At the PET-MAD-S 1.6 (machine-learned potential) level, PbSi [I-4m2] shows a volume of 24.5 A^3/atom.

At the DFT-PBE level, lanthanum titanium trioxide [P-3m1] shows a formation energy per atom of -2.89 eV/atom.

At the rev-vdW-DF2 level, AlB3N4 [Pmm2] (at 0.5 GPa) shows a volume of 9.8 A^3/atom.

At the HSE06@PBE level, NbTaLi2O6 [C2] (+1% biaxial strain in the (100) plane) shows a theoretical minimum direct band gap of 5.887 eV.